Formula  Symmetry  Theory  Calculated energy band gap [eV]
NiTi3Sb2(PO4)6  R3  HSE  1.87
C7H10CoN2O11  P-1, No. 2  r2SCAN+U+rVV10  1.73
Sr6Ge2NF  Fm-3m  HSE  0.37
TaCs2I4Cl2  C2/m, No. 12  HSE  1.57
VNbO5  Pnma, No. 62  GW (G₀W₀@r2SCAN)  3.50
C5H5BrClN  Pca2_1, No. 29  HSE  4.06
CoGeON  P4/mmm, No. 123  HSE  0.00
C17H11Cl2CuN3  P-1, No. 2  HSE  3.01
La2MgRh2  P4/mbm  r²SCAN  0.00
NpLiKSe3  P2_1/m, No. 11  r2SCAN+rVV10  1.09
SrSbO2Br  Cmcm  HSE  3.95
UPb2KCl8  P2/m, No. 10  HSE  2.12